Q: What does HSE06+D3 give for Pb₂₃GeO₂₄ [#38]?
A: The formation energy per atom is -1.05 eV per atom.

Task: estimate the DFT-r2SCAN result for strontium metatantalate [#74].
Answer: formation energy per atom -3.14 eV per atom

Task: estimate the DFT-r2SCAN result for LiPdAu₂O₄ [#10] (spin-paired calculation).
Answer: calculated band-gap energy 0.00 eV

Task: estimate the DFT-r2SCAN result for TaNb₂W₈ [#12].
Answer: total magnetic moment per atom 0.00 μB/atom

Q: What does the study of adsorption in HSE06+D4 (starting from r2SCAN+rVV10's structures) give for a (0001)-oriented surface of gamma-indium(II) selenide [#160]?
A: The C adsorption energy (HSE06+D4) is 7.02 eV.

Q: What does r2SCAN+U give for a neutral vacancy on the vanadium sublattice in Mg₂VO₄ [#141]?
A: The change in net spin moment caused by a single vacancy is -5 μB.

Q: What does DFT-HSE06 give for germanium?
A: The calculated minimum direct energy gap is 0.72 eV, the calculated fundamental gap including spin–orbit effects is 0.61 eV, the mass density is 5.26 g/cm³ and the energy above the convex hull of competing phases is -2 meV per atom.
Experiment gives Ge (Fd-3m) a density of 5.32 g/cm³ (fcc, 293 K).

Task: estimate the DFT-HSE06 result for La₈InAl₇O₂₄ [#221].
Answer: calculated fundamental gap including spin–orbit effects 4.70 eV, mass density 6.69 g/cm³ and energy above the convex hull of competing phases 52 meV per atom

Task: estimate the DFT-r2SCAN result for Zr₄Rh₂N [#227].
Answer: modulus of elasticity in shear 66 GPa and elastic modulus 176 GPa

Q: What does DFT-r2SCAN give for a (101̄1)-oriented surface of 6H-perovskite Ba₃MgRu₂O₉ (remark: may be polar)?
A: The surface energy σ is 1.14 J/m2.

Task: estimate the the study of a defect (r2SCAN, against HSE06's band edges) result for an As-for-Se substitution in La₂MgO₂Se₂ [#115].
Answer: mid-gap defect formation energy in the most favourable chemical-potential limit 0.87 eV

Task: estimate the DFT-r2SCAN result for GdCu₃Al₂ [#65].
Answer: B0 112 GPa

Task: estimate the DFT-r2SCAN result for the (061) surface of CrB-type HfAl [Cmcm].
Answer: surface energy σ 2.01 J/m2

Q: What does DFT-r2SCAN give for stannic iodide [#14]?
A: The ion-clamped dielectric constant (r²SCAN) is 4.26.

Q: What does DFT-r2SCAN give for the (001) surface of Hf3Co2Au3 [P4/mmm]?
A: The work function Φ is 4.41 eV.

Q: What does RPBE give for the (114) surface of Ti5Al11 [P4mm] (remark: on the second side of (114), next to Al and Ti)?
A: The RPBE energy barrier for N₂ dissociation from the molecularly adsorbed state is 0.39 eV, the ETS for N₂ dissociation in RPBE is -0.447 eV and the E_ads(dissociated N₂, adjacent fragments, RPBE) is -2.88 eV.

Q: What does r2SCAN+rVV10 give for LaLuTe₆ [#38]?
A: The formation energy per atom is -1.08 eV per atom.

Q: What does r2SCAN+U give for SrV₄O₉ [#85] (window: 850 1150)?
A: The wavenumber of the most intense infrared band in the 850–1150 cm⁻¹ region is 995 1/cm, the IIR of the most intense line in the range 850–1150 cm⁻¹ is 2233 km/mol per formula unit, the summed intensity of all IR-active modes within 850–1150 cm⁻¹ per unit volume is 13.24 km/mol per Å³, the fraction of the full-spectrum IR intensity in the strongest line between 850 and 1150 cm⁻¹ is 24 % and the highest zone-centre vibrational wavenumber excluding the longitudinal-optical (LO) shift is 1035 1/cm.

Task: estimate the DFT-r2SCAN result for MgV₂Ru₃ [#123] (metal: Mg).
Answer: reduction limit V_red (vs. Mg) 0.00 V, gravimetric magnesium storage capacity in the initial reduction step 0 mAh/g, anodic limit vs. Mg 0.34 V and Mg capacity of the first oxidation step 125 mAh/g

Q: What does DFT-r2SCAN give for a N interstitial in scandium(II) oxide [#59]?
A: The interstitial nitrogen binding energy is 3.09 eV, the volume occupied by a single inserted N atom is 4.6 Å³ and the ΔM_tot of the cell on adding one N atom is 0.00 μB.

Q: What does r2SCAN+rVV10 give for Mg₂CdSe₃ [#186]?
A: The total magnetic moment per atom is 0.00 μB/atom.

Q: What does DFT-r2SCAN give for In2SnO5 [Pnma]?
A: The mean atomic volume is 12.6 Å³ per atom.

Q: What does DFT-HSE06 give for Cd₂Ga₂Se₅ [#4]?
A: The calculated band-gap energy is 2.21 eV.

Q: What does a search for surface states (r2SCAN) give for cubic antiperovskite Mg₃SbN (remark: may differ on a face or cut of like energy)?
A: The calculated extent of unoccupied surface states into the band gap is 0.02 eV, the calculated extent of occupied surface states into the band gap is 0.00 eV and the calculated portion of the bandgap spanned by surface states is 0.02 eV.